Computed values

We ran ωB97X-D3(BJ) on gaseous P(NEtMe)2(OH)⁺ (doublet, cation of: bis(ethylmethylamino)(hydroxy)phosphine) and found that its highest Hirshfeld spin population on one ethylmethylamido ligand is 0.34 and its Hirshfeld spin population on the hydroxo ligand is 0.09.